First-principles data

Q: What does PBEsol on HSE06 geometries give for the C-vacancy pair (CO–VO) in ferroelectric orthorhombic HfO2 (charge +1, spin 1/2, on the O site with 4 Hf at a mean 2.18 Å and the O site with 4 Hf at a mean 2.18 Å, about C1 symmetry, nucleus: Hf with 5 O at 2.04 to 2.20 Å and 1 C at 2.18 Å, 2.18 Å from the atom with the most spin) (remark: this charge is never the stable one; the electron may be partly the host's own; the isotropic part lacks core polarization)?
A: The ¹⁷⁷Hf isotropic hyperfine parameter a_iso is -17.7 MHz and the ¹⁷⁷Hf anisotropic hyperfine parameter b (A∥ = a + 2b) is 0.94 MHz.